DFT-LDA predicts that wurtzite Al0.67Sc0.33N with 8.33% Y on the cation sublattice ((0001) film, -3% biaxial strain, one Al28Sc16Y4N48 SQS, lowest-barrier unconstrained switching path found, 48 f.u.) (remark: not checked against measurements) has a switching barrier of 70.3 meV per formula unit.

r²SCAN-D4//ωB97X-D3(BJ) predicts that the ClF4 + F⁺ + 2e⁻ channel in the electron ionization of gas-phase ClF5 (remark: not checked against measurements) has a thermochemical threshold energy at 0 K of 19.24 eV.